First-principles data

clean W(110), reaction Hf(NMe2)4 → Hf(NMe2)3* + NMe2* (Hf(NMe2)4 = tetrakis(dimethylamido)hafnium) at a full inhibitor layer of hexanethiol (bound by HexSH → C6H13S* + ½ H2; 6.1 per nm²), 1.48 nm² cell, gas at 10 Pa by transition-state theory on r2SCAN+rVV10 (remark: not checked against measurements; from a constrained structure, not a true saddle; the inhibitors move aside, over an unknown barrier; with estimated vibrations) => log10 of the prefactor of the reaction from the adsorbed state in s⁻¹ (250 °C) 8.2, log10 of the rate constant of the reaction from the adsorbed state in s⁻¹ (250 °C) -111.7
amorphous SiO$_{2}$ with 4.1×10¹⁴ OH/cm², reaction [C2H3O2]* + Ru(chd)(CO)3 → [C2H3O2]Ru(chd)(CO)2* + CO (Ru(chd)(CO)3 = tricarbonyl(1,3-cyclohexadiene)ruthenium) at a full inhibitor layer of acetic acid (bound by AcOH + OH* → C2H3O2* + H2O; 3.4 per nm²), 1.45 nm² cell, gas at 10 Pa by transition-state theory on r2SCAN+rVV10 (remark: not checked against measurements; from a constrained structure, not a true saddle; one patch of a glass that a learned potential made; the slab has a lower form; with estimated vibrations) => log10 of the prefactor of the reaction from the adsorbed state in s⁻¹ (250 °C) 13.9, log10 of the rate constant of the reaction from the adsorbed state in s⁻¹ (250 °C) -2.7
clean Ru(0001), reaction Hf(NEtMe)4 → Hf(NEtMe)3* + NEtMe* (Hf(NEtMe)4 = tetrakis(ethylmethylamido)hafnium) at a full inhibitor layer of butylphosphonic acid (bound by BuPO3H2 → PC4H10O3* + ½ H2; 5.7 per nm²), 1.57 nm² cell, gas at 10 Pa by transition-state theory on r2SCAN+rVV10 (remark: not checked against measurements; a surface atom is drawn up, over an unknown barrier; from a constrained structure, not a true saddle; the reference layer relaxed to a lower form; the top may be a constrained point on the way into the layer; with estimated vibrations) => log10 of the prefactor of the reaction from the adsorbed state in s⁻¹ (250 °C) 9.7, log10 of the rate constant of the reaction from the adsorbed state in s⁻¹ (250 °C) -59.8